Formula  System  Method  Remark  Result
HfO2(-111) (monoclinic, hydroxylated, 2.3 terminal OH nm⁻² + 2.3 bridging OH nm⁻²)  surface O atom (bonded to 3 Hf, and to Si of the adsorbate; 1.0 Å below the adsorbate-free surface's top heavy atom) beside reacted SiBr4 (split into Br3Si (on Hf and O) and Br (on Hf)), coverage 0.76 per nm²  r²SCAN ΔSCF on r²SCAN+rVV10 geometries  its lab check passed, but had no case like this; other products may be lower  BE(O 1s) relative to E_vac of the surface prior to adsorption (single-line experimental calibration) 536.13 eV; O 1s binding energy shift relative to the substrate peak 0.92 eV; O 1s core-level shift excluding final-state screening, relative to the same line of the substrate 0.66 eV; O 1s core-level shift from the substrate line (final-state part only) 0.26 eV
(010) β-Ga2O3 hydroxylated to 5.8 bridging and 5.8 terminal OH/nm²  surface O atom (bonded to 2 Ga, and to Ti of the adsorbate; 1.8 Å below the adsorbate-free surface's top heavy atom) beside the adsorbed product of the step O-H* + Ti(OiPr)4 → O-Ti(OiPr)3* + iPrOH, coverage 0.73 per nm²  r²SCAN ΔSCF on r²SCAN+rVV10 geometries  its lab check passed, but had no case like this; the product may have lower forms  BE(O 1s) relative to E_vac of the surface prior to adsorption (single-line experimental calibration) 535.64 eV; O 1s binding energy shift relative to the substrate peak -0.10 eV; O 1s core-level shift excluding final-state screening, relative to the same line of the substrate 0.03 eV; O 1s core-level shift from the substrate line (final-state part only) -0.13 eV
SiO2(101) (α-cristobalite, single SiOH: 4.9 nm⁻²)  surface O atom (bonded to Si, and to Sb of the adsorbate; 0.4 Å below the adsorbate-free surface's top heavy atom) beside the adsorbed product of the step O-SbCl2* + Se(SiMe3)2 → O-SbCl(Se(SiMe3))* + SiMe3Cl (earlier: SbCl3 binds at O-H and loses Cl as HCl), coverage 0.61 per nm²  HSE06 ΔSCF on r²SCAN+rVV10 geometries  its lab check passed, but had no case like this; the product may have lower forms; less sure, as electrons probably drifted into a level that the hole pulls down  BE(O 1s) relative to E_vac of the surface prior to adsorption (single-line experimental calibration) 536.75 eV; O 1s binding energy shift relative to the substrate peak -1.20 eV
hydroxylated α-Al2O3(0001) surface with 15.3 bridging OH groups per nm²  surface O atom (bonded to 2 Al, and to Al of the adsorbate; level with the adsorbate-free surface's top heavy atom) beside the adsorbed product of the step O-H* + AlBr3 → O-AlBr2* + HBr, coverage 0.73 per nm²  PBEsol ΔSCF on r²SCAN+rVV10 geometries  its lab check passed, but had no case like this; the product may have lower forms  BE(O 1s) relative to E_vac of the surface prior to adsorption (single-line experimental calibration) 534.21 eV; O 1s binding energy shift relative to the substrate peak -0.13 eV
pristine monoclinic ZrO2(-111)  surface O atom (bonded to 2 Zr, and to Si of the adsorbate; 0.1 Å above the adsorbate-free surface's top heavy atom) beside intact adsorbed SiF4, coverage 0.75 per nm²  r²SCAN ΔSCF on r²SCAN+rVV10 geometries  its lab check passed, but had no case like this; at best metastable, as a reacted form is lower  BE(O 1s) relative to E_vac of the surface prior to adsorption (single-line experimental calibration) 536.02 eV; O 1s binding energy shift relative to the substrate peak 0.87 eV; O 1s core-level shift excluding final-state screening, relative to the same line of the substrate -0.09 eV; O 1s core-level shift from the substrate line (final-state part only) 0.96 eV
clean hexagonal La2O3(0001)  O atom (bonded to H and C, and to La of the surface; donating an H bond to O) of intact adsorbed iPrOH, coverage 0.83 per nm²  r²SCAN ΔSCF on r²SCAN+rVV10 geometries  its lab check passed, but had no case like this; a little less sure, as it converged slowly  BE(O 1s) relative to E_vac of the surface prior to adsorption (single-line experimental calibration) 536.69 eV
OH-terminated anatase TiO2(001) (4.7 terminal OH nm⁻²)  O atom (in C3H8O2Ti; bonded to H and Ti; accepting an H bond from O, donating an H bond to O) of the adsorbed product of the step (O)2Ti(OiPr)2* + H2O → (O)2Ti(OH)(OiPr)* + iPrOH (earlier: Ti(OiPr)4 binds at O-H and loses OiPr as iPrOH, then the grafted group loses OiPr as iPrOH to another O-H), coverage 0.78 per nm²  r²SCAN ΔSCF on r²SCAN+rVV10 geometries  its lab check passed, but had no case like this; the real surface's full reconstruction is left out; the product may have lower forms  BE(O 1s) relative to E_vac of the surface prior to adsorption (single-line experimental calibration) 536.55 eV; O 1s binding energy shift relative to the substrate peak 0.89 eV; O 1s core-level shift excluding final-state screening, relative to the same line of the substrate -0.46 eV; O 1s core-level shift from the substrate line (final-state part only) 1.35 eV